KYO2 (space group R-3m), at 600 K by r²SCAN => median speed (heat carriers along the best direction) 2.6 km/s, median lifetime (heat carriers along the best direction) 2.2 ps
4H-PbI2 (space group P63mc) by r²SCAN+rVV10 and r²SCAN => mean longitudinal polar phonon 13 meV
MgP2 (space group P43212), at T = 600 K by r²SCAN => cubic forces at classical thermal displacements percent of harmonic 26, four phonon percent of heat carrying phonons scattering 14, tunnelling percent of conductivity 5
AlVO4 (space group Cmcm) by r²SCAN => strongest infrared line 436 cm-1, strongest infrared line's intensity 1111 km/mol, total infrared intensity 5530 km/mol, highest polar longitudinal frequency 1060 cm-1
Y3BiO6 (space group Cmc21) by r²SCAN (remark: has imaginary modes) => most imaginary phonon frequency -72 cm-1, highest phonon frequency 611 cm-1, highest longitudinal phonon frequency at gamma 609 cm-1
SrIn2P2 (space group R-3m) by r²SCAN and r²SCAN+rVV10 => static dielectric constant 16.0
Ba2Mn2As2O (space group C2/m) by r²SCAN and PBEsol+U => strongest infrared line 480 cm-1, strongest infrared line's intensity 1263 km/mol, total infrared intensity 2843 km/mol, highest polar longitudinal frequency 527 cm-1
Ba2Cu(PO4)2 (space group C2/m), at 600 K by r²SCAN => lattice thermal conductivity within one 100 nm grain (a) 1.3 W/(m K), lattice thermal conductivity within one 100 nm grain (b) 1.7 W/(m K), lattice thermal conductivity within one 100 nm grain (c) 1.2 W/(m K)